Calculated properties

1. Mn3 Pt1 (P63/mmc): DFT (r2SCAN) compression modulus 120 GPa; vs measured: Mn3 Pt1 (Pm-3m): bulk modulus 111 GPa
2. gadolinium vanadate (I41/amd): derived from the RPA on the spins' coupling (on r2SCAN+U's orbitals) (remark: too small to rank the orders) ΔE_RPA = E(FM) − E(lowest antiparallel order) 0.5 meV per magnetic atom